LAK on r²SCAN geometries predicts that an O atom (bonded to 3 In and 1 Ga; 2.94 Å from the defect) at an O vacancy holding two H (charge +2; as one H on metal and a hydroxyl; the missing O was bonded to 3 In; nearest metals In at 1.8 Å, In at 2.2 Å, In at 2.3 Å, In at 3.7 Å and In at 3.7 Å) in In-Ga-O in the amorphous phase (In:Ga at. ratio 3:1) (remark: such values missed their lab check; a learned potential made the glass) has a ¹⁷O quadrupolar coupling constant C_Q of -2.37 MHz.
HSE06 on r²SCAN geometries predicts that an O atom (bonded to 2 In and 1 Ga; 1.93 Å from the defect) at an O vacancy (charge 0; the missing O was bonded to 2 In and 1 Ga; nearest metals Ga at 1.2 Å, In at 1.8 Å, In at 2.6 Å, Ga at 3.3 Å and Zn at 3.6 Å) in InGaZnO4 (amorphous, low density, 5.53 g/cm³) (remark: such values missed their lab check; a learned potential made the glass) has a ¹⁷O quadrupolar coupling constant C_Q of 5.93 MHz.
LAK on r²SCAN geometries gives an O atom (bonded to 1 In, 1 Ga and 1 Zn at 1.86 to 2.06 Å) in a-In–Ga–Zn–O with cation ratio In:Ga:Zn = 1:1:4 (quenched sample no. 1, free of defects) (remark: such values missed their lab check; a learned potential made the glass) a ¹⁷O quadrupolar coupling constant C_Q of 5.00 MHz.
HSE06 on r²SCAN geometries gives an O atom (bonded to 1 In, 1 Ga and 1 Zn at 1.86 to 2.11 Å) in amorphous In-Ga-Zn oxide (In:Ga:Zn = 2:2:1) (defect-free, quenched sample 2) (remark: such values missed their lab check; a learned potential made the glass) a ¹⁷O quadrupolar coupling constant C_Q of 4.95 MHz.